First-principles data

a single Ir adatom on Cu(110) under 1.5% of biaxial tension was studied in r2SCAN+rVV10 (remark: this method missed its lab check on metal adatoms; one such structure, met by chance), where its E$_{ads}$ (free-atom reference) after it has entered or rearranged the surface equals -6.253 eV.
Within r2SCAN+rVV10, a single Mo adatom on the W_0.75Bi_0.25 top layer of W(110) (remark: this method missed its lab check on metal adatoms; the added element's arrangement is assumed; one such structure, met by chance) is found to have an E$_{ads}$ (free-atom reference) after it has entered or rearranged the surface of -7.641 eV.
one Ru adatom at the triangular-microfaceted B step of the Rh(111) surface was studied in GGA-PBEsol (remark: the same calculation in r2SCAN+rVV10 missed its lab check on metal adatoms; functionals disagree on its spin; one such structure, met by chance), where its E$_{ads}$ (free-atom reference) after it has entered or rearranged the surface equals -6.744 eV.
Within r2SCAN+rVV10, a single adsorbed Mo atom on Mo(110) surface-alloyed with Pb to 25% of the top layer (remark: this method missed its lab check on metal adatoms; the added element's arrangement is assumed; one such structure, met by chance) is found to have an E$_{ads}$ (free-atom reference) after it has entered or rearranged the surface of -6.146 eV.
Within r2SCAN+rVV10, a lone iridium adatom at an A step on Ir(111) whose edge has magnesium in every second site (remark: this method missed its lab check on metal adatoms; the added element's arrangement is assumed; one such structure, met by chance) is found to have an E$_{ads}$ (free-atom reference) after it has entered or rearranged the surface of -8.185 eV.
Within RPBE, a single Mo adatom on the Co_0.75Bi_0.25 top layer of Co(0001) (remark: the same calculation in r2SCAN+rVV10 missed its lab check on metal adatoms; the added element's arrangement is assumed; one such structure, met by chance) is found to have an E$_{ads}$ (free-atom reference) after it has entered or rearranged the surface of -5.156 eV.
one adsorbed Mo atom on an Al(110) substrate was studied in r2SCAN+rVV10 (remark: this method missed its lab check on metal adatoms; one such structure, met by chance), where its E$_{ads}$ (free-atom reference) after it has entered or rearranged the surface equals -5.587 eV.